With r²SCAN+rVV10//rev-vdW-DF2, we obtain for CH3OH adsorbed on Al/Rh-terminated RhAl(110) (remark: the same calculation in rev-vdW-DF2 missed its lab check) an adsorption energy (negative if bound) of -0.78 eV and a formation energy (against CH4(g), H2O(g) and H2(g)) of 0.50 eV.

With rev-vdW-DF2//r²SCAN+rVV10, we obtain for BCl3 adsorbed on the hydroxylated α-Al2O3 (0001) surface (15.3 bridging OH nm⁻²) (associative (non-dissociative) adsorption at 0.73 nm⁻²) (remark: not checked against measurements; a bond of the surface opens) an adsorption energy (negative if bound) of -1.41 eV.